Computed values

Q: What does HSE06 give for tetragonal SrAgSn<sub>3</sub> (I4mm, no. 107)?
A: The lowest q = 0 optical phonon frequency ν<sub>opt</sub> (minus sign if imaginary) is 45.32 1/cm.

Q: What does DD-r2SCANH give for trigonal CdZn<sub>3</sub>S<sub>3</sub>Te (P3m1, no. 156) (ε_[1-100] = -1.5%, uniaxial)?
A: The calculated direct band gap is 1.458 eV.